Compound; Space group; Method; Result
InRh4Sr2Ge3; P-4m2, no. 115; r2SCAN meta-GGA; "mean Bader basin volume V_Bader of Sr 17.6 Å3; mean Bader basin volume V_Bader of Rh 21.6 Å3; mean Bader basin volume V_Bader of In 18.7 Å3; mean Bader basin volume V_Bader of Ge 18.0 Å3"
Y2MgRh3Ge4; P-4m2; r2SCAN meta-GGA; "mean Bader basin volume V_Bader of Y 15.9 Å3; mean Bader basin volume V_Bader of Mg 5.8 Å3; mean Bader basin volume V_Bader of Rh 21.9 Å3; mean Bader basin volume V_Bader of Ge 19.7 Å3"
ordered Nb2W2.5Mo0.5; P4/mmm, no. 123; r2SCAN meta-GGA; "mean Bader basin volume V_Bader of Nb 14.2 Å3; mean Bader basin volume V_Bader of W 18.8 Å3; mean Bader basin volume V_Bader of Mo 15.4 Å3"
Rb3Ge2TaO8; P-3m1, no. 164; r2SCAN meta-GGA; "mean Bader basin volume V_Bader of Rb 25.2 Å3; mean Bader basin volume V_Bader of Ge 7.6 Å3; mean Bader basin volume V_Bader of Ta 8.9 Å3; mean Bader basin volume V_Bader of O 16.4 Å3"
IrCoTa; P63/mmc, no. 194; r2SCAN meta-GGA; "mean Bader basin volume V_Bader of Ta 12.1 Å3; mean Bader basin volume V_Bader of Co 11.5 Å3; mean Bader basin volume V_Bader of Ir 18.1 Å3"
RhScO3; Cmcm, no. 63; r2SCAN meta-GGA; "mean Bader basin volume V_Bader of Sc 8.2 Å3; mean Bader basin volume V_Bader of Rh 11.6 Å3; mean Bader basin volume V_Bader of O 10.2 Å3"
SbAs; R3m, no. 160; r2SCAN+rVV10; "mean Bader basin volume V_Bader of Sb 26.4 Å3; mean Bader basin volume V_Bader of As 25.3 Å3"
GePN3; P21, no. 4; r2SCAN meta-GGA; "mean Bader basin volume V_Bader of Ge 8.5 Å3; mean Bader basin volume V_Bader of P 3.5 Å3; mean Bader basin volume V_Bader of N 15.9 Å3"
GaYCa; Pnma, no. 62; r2SCAN meta-GGA; "mean Bader basin volume V_Bader of Ca 16.1 Å3; mean Bader basin volume V_Bader of Y 20.6 Å3; mean Bader basin volume V_Bader of Ga 44.3 Å3"
perovskite LuGaO3; Pnma; r2SCAN meta-GGA; "mean Bader basin volume V_Bader of Lu 11.4 Å3; mean Bader basin volume V_Bader of Ga 6.8 Å3; mean Bader basin volume V_Bader of O 11.7 Å3"
Fr2O2; Immm, no. 71; r2SCAN+rVV10; "mean Bader basin volume V_Bader of Fr 38.7 Å3; mean Bader basin volume V_Bader of O 15.6 Å3"
Yb2CuB2O6; C2/m, no. 12; r2SCAN meta-GGA; "mean Bader basin volume V_Bader of Yb 13.4 Å3; mean Bader basin volume V_Bader of Cu 11.4 Å3; mean Bader basin volume V_Bader of B 1.5 Å3; mean Bader basin volume V_Bader of O 12.8 Å3"
BiIn2Te4; I4/m; r2SCAN+rVV10; "mean Bader basin volume V_Bader of Bi 37.7 Å3; mean Bader basin volume V_Bader of In 22.1 Å3; mean Bader basin volume V_Bader of Te 42.1 Å3"
TlNaCs2Sb2; Ibam, no. 72; r2SCAN+rVV10; "mean Bader basin volume V_Bader of Cs 43.0 Å3; mean Bader basin volume V_Bader of Na 10.9 Å3; mean Bader basin volume V_Bader of Tl 29.4 Å3; mean Bader basin volume V_Bader of Sb 54.0 Å3"
Ta2TiRa3O9; P-1, no. 2; r2SCAN+U; "mean Bader basin volume V_Bader of Ra 23.8 Å3; mean Bader basin volume V_Bader of Ti 9.8 Å3; mean Bader basin volume V_Bader of Ta 9.3 Å3; mean Bader basin volume V_Bader of O 12.9 Å3"
C4H12N2NiO6S2; P21/c; r2SCAN+rVV10; "mean Bader basin volume V_Bader of N 11.9 Å3; mean Bader basin volume V_Bader of H 4.9 Å3; mean Bader basin volume V_Bader of Ni 9.1 Å3; mean Bader basin volume V_Bader of C 8.0 Å3; mean Bader basin volume V_Bader of O 15.8 Å3; mean Bader basin volume V_Bader of S 5.1 Å3"
NbZrO4; I41md, no. 109; r2SCAN meta-GGA; "mean Bader basin volume V_Bader of Zr 10.3 Å3; mean Bader basin volume V_Bader of Nb 10.3 Å3; mean Bader basin volume V_Bader of O 13.5 Å3"
Sn2MgY6S14; P3, no. 143; r2SCAN meta-GGA; "mean Bader basin volume V_Bader of Y 14.7 Å3; mean Bader basin volume V_Bader of Mg 5.4 Å3; mean Bader basin volume V_Bader of Sn 16.2 Å3; mean Bader basin volume V_Bader of S 27.3 Å3"
PdRhSrSi2; I-4m2, no. 119; r2SCAN meta-GGA; "mean Bader basin volume V_Bader of Sr 17.0 Å3; mean Bader basin volume V_Bader of Rh 20.3 Å3; mean Bader basin volume V_Bader of Pd 19.7 Å3; mean Bader basin volume V_Bader of Si 16.7 Å3"
SnAu14Sb; Amm2, no. 38; r2SCAN meta-GGA; "mean Bader basin volume V_Bader of Au 19.2 Å3; mean Bader basin volume V_Bader of Sn 19.2 Å3; mean Bader basin volume V_Bader of Sb 21.2 Å3"
ZnPtNiTa; F-43m, no. 216; r2SCAN meta-GGA; "mean Bader basin volume V_Bader of Ta 13.0 Å3; mean Bader basin volume V_Bader of Ni 13.0 Å3; mean Bader basin volume V_Bader of Pt 20.1 Å3; mean Bader basin volume V_Bader of Zn 11.4 Å3"
SnPt4Sr; F-43m, no. 216; r2SCAN meta-GGA; "mean Bader basin volume V_Bader of Sr 15.6 Å3; mean Bader basin volume V_Bader of Pt 19.6 Å3; mean Bader basin volume V_Bader of Sn 20.1 Å3"
Bi5Sr; Cmmm, no. 65; r2SCAN+rVV10; "mean Bader basin volume V_Bader of Sr 20.3 Å3; mean Bader basin volume V_Bader of Bi 34.1 Å3"
In4HfMg2; Cmmm, no. 65; r2SCAN meta-GGA; "mean Bader basin volume V_Bader of Mg 8.4 Å3; mean Bader basin volume V_Bader of Hf 20.0 Å3; mean Bader basin volume V_Bader of In 32.8 Å3"
Sn2GaV2; Cmce, no. 64; r2SCAN meta-GGA; "mean Bader basin volume V_Bader of V 12.4 Å3; mean Bader basin volume V_Bader of Ga 17.0 Å3; mean Bader basin volume V_Bader of Sn 23.6 Å3"
CeK3Br6; P21/c, no. 14; r2SCAN+U; "mean Bader basin volume V_Bader of K 23.0 Å3; mean Bader basin volume V_Bader of Ce 21.0 Å3; mean Bader basin volume V_Bader of Br 46.5 Å3"
Ni5Nb2Te6; P-1, no. 2; r2SCAN meta-GGA; "mean Bader basin volume V_Bader of Ni 12.7 Å3; mean Bader basin volume V_Bader of Nb 14.4 Å3; mean Bader basin volume V_Bader of Te 32.9 Å3"
AlInMgS4; Imma, no. 74; r2SCAN meta-GGA; "mean Bader basin volume V_Bader of Mg 5.6 Å3; mean Bader basin volume V_Bader of In 14.6 Å3; mean Bader basin volume V_Bader of Al 5.7 Å3; mean Bader basin volume V_Bader of S 29.2 Å3"
Sn2InAg5; I4/mmm, no. 139; r2SCAN meta-GGA; "mean Bader basin volume V_Bader of Ag 19.1 Å3; mean Bader basin volume V_Bader of In 19.6 Å3; mean Bader basin volume V_Bader of Sn 22.1 Å3"
Hf5ZrN5; C2/m; r2SCAN meta-GGA; "mean Bader basin volume V_Bader of Hf 13.6 Å3; mean Bader basin volume V_Bader of Zr 11.3 Å3; mean Bader basin volume V_Bader of N 12.1 Å3"
Pd5MnMg2; Pbam, no. 55; r2SCAN meta-GGA; "mean Bader basin volume V_Bader of Mg 5.4 Å3; mean Bader basin volume V_Bader of Mn 11.5 Å3; mean Bader basin volume V_Bader of Pd 19.9 Å3"
IrMgSb; F-43m, no. 216; r2SCAN meta-GGA; "mean Bader basin volume V_Bader of Mg 5.8 Å3; mean Bader basin volume V_Bader of Ir 29.2 Å3; mean Bader basin volume V_Bader of Sb 25.1 Å3"